When FeAcKH₆ in No. 156 is calculated with HSE06, the E_form is -0.33 eV/atom.
When Cu2ZnSnO4 in P1 is calculated with r²SCAN, the E_form is -1.27 eV/atom.
We ran PBEsol on P₂O₂Te in No. 139 and found that its E_form is -0.28 eV/atom.
We ran r²SCAN on GaTi₃Mn₂S₈ in No. 166 (remark: not the ground state; doubtful) and found that its E_form is -1.31 eV/atom.
When SnTiZrHfS₈ in No. 10 is calculated with SCAN (remark: doubtful: it includes the strain energy of another functional's geometry), the E_form is -1.35 eV/atom.
When Al₂NiTi in No. 123 is calculated with RPA@r2SCAN, the E_form is -0.52 eV/atom.
When Bi₂CdPb₂ in No. 139 is calculated with PBEsol, the E_form is 0.22 eV/atom.
When AlNiRu in No. 63 is calculated with r2SCAN+rVV10 (remark: doubtful: it includes the strain energy of another functional's geometry), the E_form is -0.25 eV/atom.
We ran optPBE-vdW on pyrochlore Sc₂Si₂O₇ in No. 227 (remark: doubtful: it includes the strain energy of another functional's geometry) and found that its E_form is -3.29 eV/atom.
When AgCsO₂ in No. 63 is calculated with r²SCAN, the E_form is -0.81 eV/atom.
We ran r²SCAN on Bi₂Sr₂O₂S₃ in No. 12 and found that its E_form is -1.73 eV/atom.
We ran LAK on GaPdZr₆ in No. 200 (remark: doubtful: it includes the strain energy of another functional's geometry) and found that its E_form is -0.23 eV/atom.